Calculated properties

hydroxylated α-cristobalite SiO2(101) (single silanols, 4.9 OH/nm²), band of the symmetric Si-C stretch of CH3 bonded to Si (mixed with the symmetric Si-O stretch of O bonded to two Si; motion of the slab's own bonds; one mode per cell) at the reacting site after the step O-H* + SiMe3Cl → O-SiMe2Cl* + CH4, 1.6 nm² cell by rev-vdW-DF2 (remark: the product may have lower forms) => average interatomic distance in the bonds that stretch 1.853 Å